Computed values

| crystal | symmetry | system | method | result |
|---|---|---|---|---|
| ScIrCoGe | F-43m | at 10 GPa | PBEsol+DMFT | largest lasting moment of a d shell in the paramagnet 0.746 μB; largest instantaneous moment of a d shell 1.499 μB; mass enhancement of the quasiparticles 2.334 |
| La1 Na2 S4 Y1 | I-4m2 | - | PBEsol | lowest optical phonon at the zone centre (negative if imaginary) 81.39 cm⁻¹ |
| In2 N1 Zn1 | Cmcm | +3% strain applied along the [100] axis | r2SCAN | lattice constant a 3.453 Å; lattice constant b 16.64 Å; lattice constant c 4.791 Å; density 7.458 g/cm³; mean distance to the nearest neighbour 2.449 Å; shortest distance from In to its first shell of neighbours 2.309 Å |
| pyrite-type GeN2 | - | - | mBJ | mean electron effective mass 0.59 electron masses |
| Cu2 Ti1 | Cmcm | - | PBEsol | volume 13.0 Å³ per atom |
| Bi1 Gd1 O2 S1 | Cm | - | PBEsol | lattice constant a 8.581 Å; lattice constant b 10.91 Å; lattice constant c 4.250 Å; density 7.204 g/cm³; mean distance to the nearest neighbour 2.313 Å; β of the conventional cell 94.20 ° |
| ordered Hf1.5Ti0.5Cu3 | Amm2 | - | PET-OMat-S (machine-learned potential) | volume 15.4 Å³ per atom |
| Ag3 Sn1 | P6_3/mmc | - | SCAN+rVV10 | density of states within about 0.2 eV of the Fermi level 0.260 states/eV per atom |
| Ni1 O6 Sr2 Ta1 | Fm-3m | magnetic moments reversed on every other (001) plane | PBEsol | volume 11.9 Å³ per atom |
| ordered Sc0.8In0.2N | I4/m | - | PBEsol | hole mass (harmonic mean over directions) 0.433 m_e |
| Cu1 Li14 Mn1 O9 | P3 | +3% (0001) biaxial strain | r2SCAN | volume 9.4 Å³ per atom |
| In2Ga3P4As | Cm | -2% uniaxial strain along [100] | r2SCAN | calculated smallest direct gap 1.358 eV |